DFT results

formula & symmetry & system & method & remark & electron affinity [eV] & experiment \\
\hline
B3 aluminum arsenide (110) & - & 8.0 Å thin film & DFT (PBEsol) & - & 4.35 & AlAs (F-43m): electron affinity = 3.5 eV (approximate value) \\
CdPbTe$_2$ & P6$_3$mc & nanosheet, number of layers: 1 & HSE06 hybrid DFT & doubtful & 2.75 & - \\
Si$_2$CGe (11$\bar{2}$0) & P3m1 & 3.4 Å thin film & r2SCAN meta-GGA & - & 4.45 & - \\
epsilon-gallium telluride & - & nanosheet, number of layers: 1 & rev-vdW-DF2 & - & 4.07 & - \\
ordered PbS$_{0.5}$Se$_{0.5}$ (11$\bar{2}$0) & R$\bar{3}$m & 8.5 Å thin film & DFT (PBEsol) & - & 3.53 & - \\
α-beryllium oxide (10$\bar{1}$0) & - & 7.0 Å thin film & AM05 & - & 1.33 & BeO (P63mc): electron affinity = 1.5 eV \\
ZrS$_2$ (zirconium disulfide) & P2$_1$/c & (001) slab, 9.3 Å thin film & DFT (PBEsol) & - & 4.34 & - \\
rock-salt sodium fluoride (110) & Fm$\bar{3}$m & 11.3 Å thin film & r2SCAN meta-GGA & - & 0.75 & - \\
B$_2$O$_3$ (boron oxide) & R$\bar{3}$c & nanosheet, 4-layer slab & DFT-LDA & - & 2.99 & - \\
Zr$_3$S$_4$Se$_2$ & C2/m & nanosheet, 2-layer slab & r2SCAN+rVV10 & - & 5.34 & - \\
ordered In$_{0.6}$Al$_{0.4}$P (11$\bar{2}$0) & R3m & 8.2 Å thin film & AM05 & - & 3.87 & - \\
hexagonal diamond Si & P63/mmc & (11-20) surface, 15.3 Å film, hydrogen-capped & DFT (PBE) & - & 3.63 & - \\
ordered In$_{0.5}$Al$_{0.5}$P$_{0.5}$As$_{0.5}$ (11$\bar{2}$0) & R3m & 6.2 Å thin film & revPBE & - & 4.63 & - \\
monoclinic NaOH & P21/m & (110) surface, 9.4 Å film & DFT-LDA & - & 1.70 & - \\
InSc$_2$N$_3$ (110) & I4/mmm & 6.8 Å thin film & DFT-LDA & - & 3.13 & - \\
ordered K$_{0.8}$Na$_{0.2}$Cl (11$\bar{2}$0) & R$\bar{3}$m & 8.8 Å thin film & DFT (PBE) & - & 1.58 & - \\